Calculated properties

Compound; Symmetry; Case; Method; Remark; ⟨v_F⟩ [×10⁵ m/s]
Ni2VAl; Fm-3m; r2SCAN structure; HSE06; the lattice has imaginary phonons at 295 K in one or more functionals; 4.54